Relaxed structures from a DFT study of these cases:
- a 2-atom Mg cluster on hydroxylated monoclinic HfO2(-111), with 2.3 terminal OH and 2.3 bridging OH per nm²
- a single Mg adatom on hydroxylated monoclinic HfO2(-111), with 2.3 terminal OH and 2.3 bridging OH per nm²
- a 3-atom Mg cluster on hydroxylated monoclinic HfO2(-111), with 2.3 terminal OH and 2.3 bridging OH per nm²
- a 4-atom Mg cluster on hydroxylated monoclinic HfO2(-111), with 2.3 terminal OH and 2.3 bridging OH per nm²
- a 5-atom Mg cluster on hydroxylated monoclinic HfO2(-111), with 2.3 terminal OH and 2.3 bridging OH per nm²
- a 6-atom Mg cluster on hydroxylated monoclinic HfO2(-111), with 2.3 terminal OH and 2.3 bridging OH per nm²

They can include metastable forms and reference structures, such as a clean host or a free molecule. Learned potentials proposed many of the starting structures, and made any amorphous part.

A slab (H12Hf36MgO78), relaxed in r2SCAN+rVV10 with the first 45 atoms held:
127
Lattice="11.8704 0 0 -4.9449 11.0328 0 0 0 29.8" pbc="T T F"
H 5.752 0.768 2.002
H 0.146 4.445 2.002
H 6.412 8.123 2.002
O 6.536 0.736 2.554
O 0.931 4.414 2.554
O 7.197 8.091 2.554
H 7.313 2.318 2.788
H 1.708 5.995 2.788
H -3.897 9.673 2.788
O 7.826 3.063 3.194
O 2.221 6.74 3.194
O -3.384 10.418 3.194
O 10.59 0.437 3.717
O 4.985 4.115 3.717
O -0.62 7.792 3.717
O 4.18 0.523 3.891
O -1.425 4.201 3.891
O 4.84 7.878 3.891
O 1.743 1.993 4.308
Hf 9.5 2.306 4.263
O 8.008 5.67 4.308
Hf 3.895 5.984 4.263
O 2.403 9.348 4.308
Hf -1.71 9.662 4.263
Hf 6.26 0.164 4.484
O 8.253 0.694 4.527
Hf 3.756 2.563 4.467
Hf 0.655 3.842 4.484
O 2.648 4.372 4.527
Hf -1.849 6.241 4.467
Hf 6.92 7.519 4.484
O -2.957 8.05 4.527
Hf 4.416 9.918 4.467
Hf 0.508 0.409 4.787
Hf 6.773 4.087 4.787
Hf 1.168 7.764 4.787
O 5.818 2.115 5.187
O 0.212 5.793 5.187
O 6.478 9.47 5.187
O -0.556 2.245 5.378
O 5.71 5.923 5.378
O 0.105 9.6 5.378
O 8.502 3.201 5.728
O 2.897 6.879 5.728
O -2.708 10.556 5.728
O 3.704 2.772 6.433
O -1.907 6.451 6.433
O 4.361 10.131 6.439
O 6.621 0.148 6.797
O 1.009 3.826 6.78
O 7.273 7.511 6.795
O 0.207 0.298 6.944
O 6.472 3.977 6.942
O 0.862 7.655 6.939
Hf 5.5 1.978 7.297
Hf -0.113 5.654 7.292
Hf 6.137 9.345 7.315
Hf -0.267 2.279 7.546
Hf 5.997 5.96 7.547
Hf 0.395 9.636 7.543
O 4.224 0.416 7.601
O -1.383 4.092 7.602
O 4.88 7.766 7.609
O 9.632 1.68 7.693
O 4.023 5.359 7.681
O -1.589 9.039 7.679
Hf -2.693 10.858 7.744
Hf 8.513 3.492 7.751
Hf 2.904 7.17 7.752
Hf 8.378 0.107 8.016
Hf 2.757 3.798 7.981
Hf -2.85 7.471 7.981
O 1.775 1.802 8.347
O 8.036 5.476 8.35
O 2.424 9.147 8.358
O 7.242 1.951 8.513
O 1.625 5.624 8.496
O -3.972 9.31 8.524
O 4.55 3.002 8.849
O -1.064 6.677 8.847
O 5.2 10.32 8.887
O -0.263 2.577 9.569
O 5.999 6.242 9.581
O 0.368 9.904 9.573
O 8.804 3.547 9.918
O 3.191 7.18 9.909
O -2.388 10.891 9.907
O 2.433 3.669 10.082
O -3.187 7.343 10.095
O 3.073 11.013 10.112
Hf 1.473 1.7 10.497
Hf 7.741 5.359 10.499
Hf 2.117 9.033 10.502
O -0.01 5.08 10.747
Hf -3.608 9.313 10.744
O 5.594 1.402 10.754
Hf 7.592 1.935 10.81
Hf 4.493 3.22 10.811
Hf 1.985 5.607 10.807
Hf -1.111 6.889 10.808
O 6.285 8.752 10.848
O 0.252 0.112 10.933
Hf 5.126 10.583 10.917
Hf -1.258 3.478 11.037
O 6.507 3.78 10.996
Hf 4.993 7.155 11.042
O 0.894 7.452 11.001
Hf -0.592 10.839 11.042
O 9.663 1.6 11.371
O 4.066 5.254 11.41
O -1.572 8.925 11.408
O 3.889 8.973 11.532
O 3.26 1.669 11.573
O -2.345 5.353 11.578
O 0.421 2.712 12.093
O 6.679 6.358 12.119
O 1.068 10.066 12.098
H 0.935 3.455 12.507
H 1.595 10.81 12.5
H 7.195 7.038 12.581
O 7.334 1.314 12.725
O 1.704 5.018 12.732
O -3.815 9.015 12.854
H -2.938 8.904 13.241
H 8.123 1.216 13.267
H 2.483 4.992 13.293
Mg 6.525 10 13.749

A slab (H12Hf36MgO78), relaxed in r2SCAN+rVV10 with the first 45 atoms held:
127
Lattice="11.8704 0 0 -4.9449 11.0328 0 0 0 29.8" pbc="T T F"
H 5.752 0.768 2.002
H 0.146 4.445 2.002
H 6.412 8.123 2.002
O 6.536 0.736 2.554
O 0.931 4.414 2.554
O 7.197 8.091 2.554
H 7.313 2.318 2.788
H 1.708 5.995 2.788
H -3.897 9.673 2.788
O 7.826 3.063 3.194
O 2.221 6.74 3.194
O -3.384 10.418 3.194
O 10.59 0.437 3.717
O 4.985 4.115 3.717
O -0.62 7.792 3.717
O 4.18 0.523 3.891
O -1.425 4.201 3.891
O 4.84 7.878 3.891
O 1.743 1.993 4.308
Hf 9.5 2.306 4.263
O 8.008 5.67 4.308
Hf 3.895 5.984 4.263
O 2.403 9.348 4.308
Hf -1.71 9.662 4.263
Hf 6.26 0.164 4.484
O 8.253 0.694 4.527
Hf 3.756 2.563 4.467
Hf 0.655 3.842 4.484
O 2.648 4.372 4.527
Hf -1.849 6.241 4.467
Hf 6.92 7.519 4.484
O -2.957 8.05 4.527
Hf 4.416 9.918 4.467
Hf 0.508 0.409 4.787
Hf 6.773 4.087 4.787
Hf 1.168 7.764 4.787
O 5.818 2.115 5.187
O 0.212 5.793 5.187
O 6.478 9.47 5.187
O -0.556 2.245 5.378
O 5.71 5.923 5.378
O 0.105 9.6 5.378
O 8.502 3.201 5.728
O 2.897 6.879 5.728
O -2.708 10.556 5.728
O 3.703 2.762 6.438
O -1.904 6.454 6.432
O 4.362 10.132 6.434
O 6.612 0.155 6.798
O 1.01 3.825 6.787
O 7.274 7.501 6.782
O 0.202 0.3 6.937
O 6.471 3.969 6.944
O 0.867 7.662 6.944
Hf 5.49 1.974 7.299
Hf -0.113 5.66 7.293
Hf 6.15 9.332 7.294
Hf -0.272 2.279 7.538
Hf 6 5.953 7.545
O 4.223 0.412 7.633
O -1.386 4.094 7.599
O 4.888 7.765 7.61
Hf 0.391 9.639 7.585
O 9.618 1.683 7.68
Hf 8.511 3.497 7.749
O 4.026 5.35 7.68
Hf 2.909 7.168 7.743
O -1.581 9.041 7.696
Hf -2.701 10.85 7.755
Hf 8.36 0.116 7.992
Hf 2.755 3.794 7.987
Hf -2.851 7.478 7.982
O 8.037 5.473 8.347
O 2.459 9.151 8.337
O 1.762 1.795 8.35
O 7.229 1.946 8.538
O 1.631 5.637 8.491
O -3.976 9.305 8.491
O -1.056 6.684 8.841
O 5.205 10.359 8.849
O 4.556 2.971 8.871
O -0.293 2.557 9.564
O 5.988 6.217 9.572
O 0.433 9.912 9.615
O 8.814 3.533 9.915
O 3.201 7.194 9.914
O -2.446 10.873 9.938
O 2.415 3.688 10.061
O -3.188 7.332 10.076
O 3.086 11.013 10.112
Hf 1.437 1.689 10.495
Hf 7.739 5.367 10.502
Hf 2.16 9.019 10.474
O -0.005 5.076 10.732
O 6.263 8.738 10.72
Hf 7.626 1.945 10.794
Hf 4.49 3.235 10.826
Hf 1.986 5.603 10.807
Hf -1.113 6.896 10.802
Hf -3.623 9.274 10.812
Hf 5.161 10.556 10.813
O 0.226 0.094 11.009
O 5.641 1.377 10.989
Hf -1.253 3.49 11.037
O 6.513 3.777 10.951
Hf 5.015 7.145 11.04
O 0.915 7.45 11.031
Hf -0.676 10.868 11.088
O 9.663 1.572 11.391
O 4.062 5.244 11.409
O -1.538 8.9 11.363
O 3.225 1.719 11.475
O -2.338 5.346 11.568
O 3.948 8.994 11.566
O 0.404 2.719 12.094
O 6.69 6.387 12.097
O 1.187 9.955 12.164
H 0.929 3.46 12.502
H 7.208 7.124 12.515
O 1.703 4.99 12.726
O 7.969 8.699 12.732
H 0.82 9.247 12.712
O 7.458 1.646 12.864
H 8.306 1.625 13.316
H 2.479 4.932 13.29
H -3.141 8.746 13.319
Mg 5.873 0.622 13.485

A slab (H12Hf36MgO78), relaxed in PBEsol with the first 45 atoms held:
127
Lattice="11.8704 0 0 -4.9449 11.0328 0 0 0 29.8" pbc="T T F"
H 5.752 0.768 2.002
H 0.146 4.445 2.002
H 6.412 8.123 2.002
O 6.536 0.736 2.554
O 0.931 4.414 2.554
O 7.197 8.091 2.554
H 7.313 2.318 2.788
H 1.708 5.995 2.788
H -3.897 9.673 2.788
O 7.826 3.063 3.194
O 2.221 6.74 3.194
O -3.384 10.418 3.194
O 10.59 0.437 3.717
O 4.985 4.115 3.717
O -0.62 7.792 3.717
O 4.18 0.523 3.891
O -1.425 4.201 3.891
O 4.84 7.878 3.891
O 1.743 1.993 4.308
Hf 9.5 2.306 4.263
O 8.008 5.67 4.308
Hf 3.895 5.984 4.263
O 2.403 9.348 4.308
Hf -1.71 9.662 4.263
Hf 6.26 0.164 4.484
O 8.253 0.694 4.527
Hf 3.756 2.563 4.467
Hf 0.655 3.842 4.484
O 2.648 4.372 4.527
Hf -1.849 6.241 4.467
Hf 6.92 7.519 4.484
O -2.957 8.05 4.527
Hf 4.416 9.918 4.467
Hf 0.508 0.409 4.787
Hf 6.773 4.087 4.787
Hf 1.168 7.764 4.787
O 5.818 2.115 5.187
O 0.212 5.793 5.187
O 6.478 9.47 5.187
O -0.556 2.245 5.378
O 5.71 5.923 5.378
O 0.105 9.6 5.378
O 8.502 3.201 5.728
O 2.897 6.879 5.728
O -2.708 10.556 5.728
O 3.704 2.766 6.436
O -1.902 6.458 6.431
O 4.364 10.139 6.433
O 6.612 0.156 6.798
O 1.01 3.829 6.787
O 7.275 7.505 6.782
O 0.206 0.301 6.934
O 6.475 3.972 6.939
O 0.871 7.663 6.941
Hf 5.491 1.972 7.292
Hf -0.114 5.656 7.287
Hf 6.149 9.329 7.287
Hf -0.267 2.284 7.537
Hf 6.004 5.958 7.543
O 4.219 0.413 7.621
O -1.389 4.095 7.589
O 4.884 7.766 7.597
Hf 0.394 9.644 7.584
O 9.623 1.687 7.688
O 4.027 5.355 7.685
Hf 2.905 7.17 7.743
O -1.58 9.045 7.701
Hf 8.507 3.497 7.751
Hf -2.705 10.851 7.756
Hf 8.361 0.124 7.996
Hf 2.758 3.799 7.988
Hf -2.848 7.482 7.984
O 8.032 5.474 8.349
O 2.452 9.154 8.339
O 1.756 1.796 8.353
O 7.231 1.948 8.531
O 1.631 5.636 8.494
O -3.977 9.306 8.495
O -1.055 6.68 8.836
O 5.205 10.356 8.843
O 4.557 2.973 8.862
O -0.291 2.572 9.562
O 5.989 6.234 9.568
O 0.427 9.927 9.614
O 8.812 3.534 9.919
O 3.201 7.197 9.914
O -2.44 10.875 9.938
O 2.422 3.689 10.058
O -3.18 7.338 10.07
O 3.09 11.02 10.11
Hf 1.433 1.694 10.499
Hf 7.736 5.372 10.504
Hf 2.162 9.019 10.476
O -0.003 5.087 10.743
O 6.266 8.748 10.731
Hf 7.629 1.954 10.796
Hf 4.488 3.234 10.818
Hf 1.99 5.608 10.796
Hf -1.114 6.897 10.795
Hf -3.618 9.279 10.803
Hf 5.16 10.556 10.805
O 6.508 3.785 10.948
O 0.23 0.095 11.015
O 5.643 1.386 10.975
Hf -1.248 3.492 11.043
Hf 5.023 7.146 11.045
O 0.915 7.45 11.034
Hf -0.668 10.871 11.087
O 9.668 1.57 11.398
O 4.059 5.248 11.412
O -1.54 8.911 11.376
O 3.229 1.716 11.473
O -2.335 5.354 11.558
O 3.95 9 11.558
O 0.416 2.74 12.083
O 6.701 6.407 12.086
O 1.181 9.961 12.146
H 0.957 3.525 12.469
H 7.234 7.188 12.48
O 1.703 4.93 12.705
O 7.966 8.626 12.71
H 0.802 9.269 12.726
O 7.468 1.675 12.864
H 2.506 4.843 13.245
H 8.349 1.595 13.266
H -3.123 8.635 13.288
Mg 5.828 0.708 13.483

A slab (H12Hf36MgO78), relaxed in rev-vdW-DF2 with the first 45 atoms held:
127
Lattice="11.8704 0 0 -4.9449 11.0328 0 0 0 29.8" pbc="T T F"
H 5.752 0.768 2.002
H 0.146 4.445 2.002
H 6.412 8.123 2.002
O 6.536 0.736 2.554
O 0.931 4.414 2.554
O 7.197 8.091 2.554
H 7.313 2.318 2.788
H 1.708 5.995 2.788
H -3.897 9.673 2.788
O 7.826 3.063 3.194
O 2.221 6.74 3.194
O -3.384 10.418 3.194
O 10.59 0.437 3.717
O 4.985 4.115 3.717
O -0.62 7.792 3.717
O 4.18 0.523 3.891
O -1.425 4.201 3.891
O 4.84 7.878 3.891
O 1.743 1.993 4.308
Hf 9.5 2.306 4.263
O 8.008 5.67 4.308
Hf 3.895 5.984 4.263
O 2.403 9.348 4.308
Hf -1.71 9.662 4.263
Hf 6.26 0.164 4.484
O 8.253 0.694 4.527
Hf 3.756 2.563 4.467
Hf 0.655 3.842 4.484
O 2.648 4.372 4.527
Hf -1.849 6.241 4.467
Hf 6.92 7.519 4.484
O -2.957 8.05 4.527
Hf 4.416 9.918 4.467
Hf 0.508 0.409 4.787
Hf 6.773 4.087 4.787
Hf 1.168 7.764 4.787
O 5.818 2.115 5.187
O 0.212 5.793 5.187
O 6.478 9.47 5.187
O -0.556 2.245 5.378
O 5.71 5.923 5.378
O 0.105 9.6 5.378
O 8.502 3.201 5.728
O 2.897 6.879 5.728
O -2.708 10.556 5.728
O -1.909 6.453 6.447
O 4.357 10.132 6.449
O 3.697 2.761 6.451
O 6.615 0.153 6.813
O 1.013 3.824 6.802
O 7.278 7.501 6.799
O 0.202 0.297 6.953
O 6.471 3.968 6.959
O 0.867 7.657 6.959
Hf 5.49 1.973 7.314
Hf -0.114 5.658 7.309
Hf 6.15 9.331 7.31
Hf -0.269 2.278 7.565
O -1.389 4.091 7.623
Hf 6.002 5.953 7.571
O 4.884 7.763 7.632
Hf 0.393 9.637 7.61
O 4.219 0.41 7.653
O 9.619 1.677 7.696
O 4.025 5.346 7.695
O -1.582 9.034 7.711
Hf 8.506 3.488 7.769
Hf 2.902 7.161 7.762
Hf -2.706 10.842 7.775
Hf 8.359 0.111 8.025
Hf 2.754 3.789 8.019
Hf -2.852 7.471 8.018
O 1.759 1.788 8.387
O 8.036 5.468 8.384
O 2.452 9.147 8.372
O 1.626 5.628 8.529
O -3.98 9.299 8.53
O 7.226 1.94 8.569
O 4.558 2.97 8.902
O -1.05 6.677 8.881
O 5.21 10.353 8.887
O -0.302 2.544 9.608
O 5.98 6.207 9.613
O 0.413 9.901 9.656
O 8.814 3.52 9.957
O 3.202 7.186 9.953
O -2.43 10.863 9.98
O 2.415 3.674 10.111
O -3.184 7.326 10.127
O 3.084 11.004 10.158
Hf 1.439 1.677 10.546
Hf 2.158 9.01 10.525
Hf 7.738 5.356 10.553
O -0.006 5.062 10.785
O 6.264 8.726 10.772
Hf 7.619 1.936 10.859
Hf 4.485 3.219 10.872
Hf 1.987 5.594 10.869
Hf -1.114 6.883 10.855
Hf -3.619 9.267 10.878
Hf 5.158 10.542 10.864
O 5.633 1.365 10.99
O 6.508 3.77 11.014
O 0.229 0.084 11.074
Hf -1.257 3.471 11.103
Hf 5.013 7.13 11.103
O 0.913 7.438 11.095
Hf -0.664 10.853 11.157
O 9.66 1.555 11.468
O 4.058 5.233 11.479
O -1.54 8.895 11.453
O 3.222 1.703 11.559
O -2.341 5.334 11.638
O 3.944 8.982 11.636
O 0.408 2.706 12.161
O 6.693 6.376 12.164
O 1.175 9.945 12.216
H 0.94 3.459 12.574
H 7.214 7.127 12.586
O 1.696 4.974 12.801
O 7.956 8.684 12.809
H 0.829 9.238 12.795
O 7.435 1.646 12.938
H 8.301 1.603 13.379
H 2.484 4.913 13.366
H -3.148 8.718 13.406
Mg 5.808 0.671 13.649

A slab (H12Hf36Mg2O78), relaxed in r2SCAN+rVV10 with the first 45 atoms held:
128
Lattice="11.8704 0 0 -4.9449 11.0328 0 0 0 29.8" pbc="T T F"
H 5.752 0.768 2.002
H 0.146 4.445 2.002
H 6.412 8.123 2.002
O 6.536 0.736 2.554
O 0.931 4.414 2.554
O 7.197 8.091 2.554
H 7.313 2.318 2.788
H 1.708 5.995 2.788
H -3.897 9.673 2.788
O 7.826 3.063 3.194
O 2.221 6.74 3.194
O -3.384 10.418 3.194
O 10.59 0.437 3.717
O 4.985 4.115 3.717
O -0.62 7.792 3.717
O 4.18 0.523 3.891
O -1.425 4.201 3.891
O 4.84 7.878 3.891
O 1.743 1.993 4.308
Hf 9.5 2.306 4.263
O 8.008 5.67 4.308
Hf 3.895 5.984 4.263
O 2.403 9.348 4.308
Hf -1.71 9.662 4.263
Hf 6.26 0.164 4.484
O 8.253 0.694 4.527
Hf 3.756 2.563 4.467
Hf 0.655 3.842 4.484
O 2.648 4.372 4.527
Hf -1.849 6.241 4.467
Hf 6.92 7.519 4.484
O -2.957 8.05 4.527
Hf 4.416 9.918 4.467
Hf 0.508 0.409 4.787
Hf 6.773 4.087 4.787
Hf 1.168 7.764 4.787
O 5.818 2.115 5.187
O 0.212 5.793 5.187
O 6.478 9.47 5.187
O -0.556 2.245 5.378
O 5.71 5.923 5.378
O 0.105 9.6 5.378
O 8.502 3.201 5.728
O 2.897 6.879 5.728
O -2.708 10.556 5.728
O 3.698 2.768 6.432
O -1.9 6.453 6.43
O 4.36 10.117 6.435
O 6.615 0.153 6.794
O 1.011 3.821 6.791
O 7.269 7.508 6.789
O 0.203 0.297 6.939
O 6.471 3.974 6.947
O 0.866 7.658 6.945
Hf 5.488 1.978 7.292
Hf -0.111 5.659 7.296
Hf 6.152 9.331 7.294
Hf -0.27 2.276 7.54
O 4.221 0.409 7.606
O -1.38 4.09 7.609
Hf 5.996 5.96 7.577
O 4.884 7.768 7.636
Hf 0.389 9.64 7.573
O 9.615 1.681 7.665
Hf 8.511 3.494 7.738
O 4.025 5.351 7.691
Hf 2.906 7.167 7.749
O -1.582 9.038 7.687
Hf -2.695 10.848 7.76
Hf 8.36 0.117 7.981
Hf 2.76 3.79 7.989
Hf -2.849 7.478 7.976
O 8.06 5.476 8.322
O 2.441 9.149 8.346
O 1.762 1.79 8.357
O 7.223 1.957 8.532
O 1.636 5.633 8.496
O -3.979 9.305 8.513
O 4.544 2.948 8.849
O -1.062 6.68 8.841
O 5.215 10.369 8.848
O -0.309 2.513 9.574
O 6.018 6.219 9.597
O 0.399 9.939 9.607
O 8.812 3.527 9.902
O -2.413 10.86 9.938
O 3.192 7.188 9.953
O 8.027 0.018 10.077
O 2.413 3.671 10.082
O -3.179 7.336 10.076
Hf 1.443 1.665 10.498
Hf 7.751 5.362 10.452
Hf 2.113 9.034 10.485
O -0.002 5.064 10.712
Hf 7.615 1.944 10.775
Hf 4.446 3.197 10.826
Hf 1.977 5.602 10.819
Hf -1.113 6.891 10.803
O 6.266 8.773 10.784
Hf -3.611 9.271 10.816
Hf 5.159 10.599 10.804
O 0.244 0.093 11.037
O 5.617 1.413 10.976
Hf -1.252 3.487 11.036
O 6.524 3.797 10.992
O 0.889 7.436 10.966
Hf 4.964 7.263 11.059
Hf -0.631 10.824 11.148
O 9.633 1.591 11.431
O 4.125 5.201 11.384
O -1.546 8.908 11.409
O 3.212 1.658 11.519
O 3.913 9.095 11.522
O -2.329 5.334 11.56
O 0.403 2.716 12.096
O 6.733 6.299 12.131
O 1.136 9.954 12.093
H 0.93 3.447 12.512
H 7.222 7.078 12.541
H 1.65 10.56 12.645
O 1.695 5.023 12.729
O 7.983 8.568 12.719
O 7.369 1.513 12.85
Mg 5.383 5.032 13.055
H 8.198 1.514 13.338
H -3.107 8.559 13.282
H 2.411 5.03 13.372
Mg 5.507 1.944 13.484

A slab (H12Hf36Mg2O78), relaxed in r2SCAN+rVV10 with the first 45 atoms held:
128
Lattice="11.8704 0 0 -4.9449 11.0328 0 0 0 29.8" pbc="T T F"
H 5.752 0.768 2.002
H 0.146 4.445 2.002
H 6.412 8.123 2.002
O 6.536 0.736 2.554
O 0.931 4.414 2.554
O 7.197 8.091 2.554
H 7.313 2.318 2.788
H 1.708 5.995 2.788
H -3.897 9.673 2.788
O 7.826 3.063 3.194
O 2.221 6.74 3.194
O -3.384 10.418 3.194
O 10.59 0.437 3.717
O 4.985 4.115 3.717
O -0.62 7.792 3.717
O 4.18 0.523 3.891
O -1.425 4.201 3.891
O 4.84 7.878 3.891
O 1.743 1.993 4.308
Hf 9.5 2.306 4.263
O 8.008 5.67 4.308
Hf 3.895 5.984 4.263
O 2.403 9.348 4.308
Hf -1.71 9.662 4.263
Hf 6.26 0.164 4.484
O 8.253 0.694 4.527
Hf 3.756 2.563 4.467
Hf 0.655 3.842 4.484
O 2.648 4.372 4.527
Hf -1.849 6.241 4.467
Hf 6.92 7.519 4.484
O -2.957 8.05 4.527
Hf 4.416 9.918 4.467
Hf 0.508 0.409 4.787
Hf 6.773 4.087 4.787
Hf 1.168 7.764 4.787
O 5.818 2.115 5.187
O 0.212 5.793 5.187
O 6.478 9.47 5.187
O -0.556 2.245 5.378
O 5.71 5.923 5.378
O 0.105 9.6 5.378
O 8.502 3.201 5.728
O 2.897 6.879 5.728
O -2.708 10.556 5.728
O 3.696 2.777 6.435
O -1.895 6.465 6.437
O 4.375 10.134 6.427
O 6.608 0.161 6.779
O 1.017 3.84 6.795
O 7.283 7.509 6.811
O 0.209 0.297 6.943
O 6.464 3.979 6.945
O 0.858 7.651 6.951
Hf 5.491 1.983 7.288
Hf -0.115 5.661 7.3
Hf 6.155 9.328 7.293
Hf -0.266 2.288 7.54
O 4.213 0.413 7.589
O -1.386 4.086 7.568
Hf 5.993 5.961 7.594
O 4.884 7.766 7.6
Hf 0.381 9.644 7.566
O 9.64 1.683 7.691
Hf 8.508 3.498 7.749
O 4.011 5.357 7.689
Hf 2.914 7.17 7.736
O -1.587 9.025 7.717
Hf -2.693 10.848 7.748
Hf 8.363 0.136 7.953
Hf 2.752 3.799 7.998
Hf -2.841 7.446 8.009
O 1.765 1.793 8.344
O 8.047 5.47 8.338
O 2.454 9.168 8.28
O 7.226 1.956 8.499
O 1.623 5.646 8.545
O -3.978 9.31 8.54
O 5.205 10.326 8.844
O 4.536 2.979 8.852
O -1.077 6.578 8.888
O -0.247 2.65 9.572
O 5.989 6.208 9.617
O 0.412 9.94 9.584
O 8.808 3.5 9.904
O 3.2 7.236 9.905
O -2.38 10.91 9.937
O 8.041 0.01 10.04
O 2.386 3.678 10.091
O -3.202 7.324 10.111
Hf 2.17 9.079 10.379
Hf 1.489 1.704 10.479
Hf 7.708 5.335 10.485
Hf -3.626 9.31 10.749
O 5.617 1.378 10.838
Hf 7.596 1.915 10.822
Hf 4.498 3.223 10.807
Hf 2.047 5.68 10.778
Hf 5.157 10.595 10.795
O 0.233 0.126 10.87
Hf -1.149 6.841 10.876
O 0.856 7.537 10.915
O 6.285 8.787 10.933
O 6.524 3.739 11.048
Hf -1.263 3.472 11.056
O 0.088 5.09 11.057
Hf -0.629 10.894 11.107
Hf 4.971 7.226 11.168
O 4.024 5.173 11.341
O -1.572 8.893 11.313
O 9.683 1.588 11.414
O -2.357 5.263 11.544
O 3.905 9.089 11.52
O 3.247 1.724 11.558
O 0.382 2.59 12.135
O 6.767 6.343 12.08
O 1.2 9.887 12.136
H 1.684 10.653 12.552
O 7.383 1.2 12.729
H 0.887 3.12 12.758
O 2.211 6.478 12.759
O -3.626 9.115 12.846
H 6.641 5.917 12.931
Mg 0.905 7.955 13.017
H 8.195 1.173 13.242
H 3.03 6.272 13.237
H 7.4 8.923 13.259
Mg -1.747 8.924 13.391

A slab (H12Hf36Mg2O78), relaxed in r2SCAN+rVV10 with the first 45 atoms held:
128
Lattice="11.8704 0 0 -4.9449 11.0328 0 0 0 29.8" pbc="T T F"
H 5.752 0.768 2.002
H 0.146 4.445 2.002
H 6.412 8.123 2.002
O 6.536 0.736 2.554
O 0.931 4.414 2.554
O 7.197 8.091 2.554
H 7.313 2.318 2.788
H 1.708 5.995 2.788
H -3.897 9.673 2.788
O 7.826 3.063 3.194
O 2.221 6.74 3.194
O -3.384 10.418 3.194
O 10.59 0.437 3.717
O 4.985 4.115 3.717
O -0.62 7.792 3.717
O 4.18 0.523 3.891
O -1.425 4.201 3.891
O 4.84 7.878 3.891
O 1.743 1.993 4.308
Hf 9.5 2.306 4.263
O 8.008 5.67 4.308
Hf 3.895 5.984 4.263
O 2.403 9.348 4.308
Hf -1.71 9.662 4.263
Hf 6.26 0.164 4.484
O 8.253 0.694 4.527
Hf 3.756 2.563 4.467
Hf 0.655 3.842 4.484
O 2.648 4.372 4.527
Hf -1.849 6.241 4.467
Hf 6.92 7.519 4.484
O -2.957 8.05 4.527
Hf 4.416 9.918 4.467
Hf 0.508 0.409 4.787
Hf 6.773 4.087 4.787
Hf 1.168 7.764 4.787
O 5.818 2.115 5.187
O 0.212 5.793 5.187
O 6.478 9.47 5.187
O -0.556 2.245 5.378
O 5.71 5.923 5.378
O 0.105 9.6 5.378
O 8.502 3.201 5.728
O 2.897 6.879 5.728
O -2.708 10.556 5.728
O 3.694 2.776 6.435
O -1.895 6.464 6.435
O 4.373 10.129 6.429
O 6.606 0.16 6.78
O 1.016 3.839 6.794
O 7.279 7.512 6.813
O 0.21 0.298 6.941
O 6.463 3.977 6.946
O 0.859 7.651 6.953
Hf 5.488 1.985 7.29
Hf -0.115 5.66 7.3
Hf 6.151 9.329 7.294
Hf -0.268 2.289 7.537
O 4.212 0.414 7.598
O -1.386 4.087 7.572
Hf 5.99 5.957 7.598
O 4.885 7.767 7.619
Hf 0.38 9.644 7.565
O 9.637 1.684 7.681
Hf 8.507 3.497 7.75
O 4.008 5.357 7.679
Hf 2.911 7.168 7.742
O -1.591 9.029 7.713
Hf -2.694 10.851 7.745
Hf 8.363 0.139 7.955
Hf 2.751 3.8 8
Hf -2.842 7.447 8.004
O 1.764 1.794 8.345
O 8.05 5.471 8.335
O 2.452 9.17 8.284
O 7.226 1.955 8.498
O 1.623 5.642 8.545
O -3.983 9.316 8.545
O 5.219 10.349 8.845
O 4.531 2.982 8.855
O -1.077 6.587 8.879
O -0.25 2.64 9.567
O 5.968 6.171 9.622
O 0.4 9.929 9.585
O 8.814 3.488 9.905
O 3.187 7.23 9.911
O -2.399 10.91 9.936
O 8.042 0.011 10.041
O 2.381 3.676 10.096
O -3.203 7.327 10.099
Hf 2.162 9.074 10.381
Hf 1.49 1.714 10.479
Hf 7.697 5.33 10.48
Hf -3.63 9.307 10.74
O 5.614 1.371 10.825
Hf 7.588 1.911 10.826
Hf 4.495 3.227 10.814
Hf 2.039 5.675 10.796
Hf 5.151 10.593 10.801
Hf -1.155 6.839 10.866
O 0.846 7.534 10.925
O 6.274 8.788 10.913
O 0.244 0.125 10.969
Hf -1.269 3.477 11.046
O 6.519 3.728 11.024
O 0.074 5.081 11.012
Hf -0.636 10.894 11.103
Hf 4.971 7.223 11.176
O -1.594 8.889 11.322
O 9.68 1.586 11.448
O 4.016 5.175 11.355
O 3.252 1.712 11.546
O 9.502 5.277 11.542
O 3.901 9.091 11.513
O 0.375 2.622 12.136
O 6.76 6.322 12.066
O 1.186 9.889 12.134
H 1.67 10.66 12.547
O 7.355 1.178 12.724
H 7.245 6.793 12.748
H 0.166 1.915 12.756
O 2.211 6.511 12.759
O -3.652 9.006 12.852
Mg 0.892 7.965 13.023
H 8.156 1.157 13.255
H 2.974 6.229 13.278
H 7.377 9.1 13.308
Mg -1.755 8.927 13.404
